compound; symmetry; case; theory; remark; result
ZnHg3STe3; R3m; -1.2% (11-20) biaxial strain; DFT (r2SCAN); without LO-TO splitting; top zone-centre optical mode 274 cm-1
CoMnS2; P-4m2; -; r²SCAN+rVV10; -; enthalpy of formation -0.5 eV/atom
Ta9Sn2Pb; C2/m; -; vdW-DF-cx; -; mean density of states in a window of roughly ±0.4 eV centred on EF 0.690 states/eV per atom
AuBa2O2Br; R-3m; -; MACE-MPA-0 (machine-learned potential); -; enthalpy of formation -2.1 eV/atom
MnCrCaP2; I-4m2; -1.5% (100) biaxial strain; vdW-DF2; -; "mean density of states in a window of roughly ±0.2 eV centred on EF 0.492 states/eV per atom; spin polarization ratio near the Fermi energy 4.25 %; maximum local spin moment 1.698 Bohr magnetons"
Heusler HfPd2Sn; Fm-3m; +0.8% biaxial strain in the (001) plane; DFT (r2SCAN); -; "mean density of states in a window of roughly ±0.2 eV centred on EF 0.373 states/eV per atom; mean carrier speed at the Fermi energy 5.548 10⁵ m/s; ΔE vs. the undeformed cell -0.330 meV atom⁻¹; ⟨σ∥⟩ (tension positive) -0.248 GPa"
ScYCSe; P-3m1; -; PET-MAD-S 1.6 (machine-learned potential); -; min. optical phonon freq. at Γ (imag. as negative) 85.94 cm-1
MgCd3S2Te2; R3m; -; hybrid DFT (HSE06); -; electron effective mass 0.16 m₀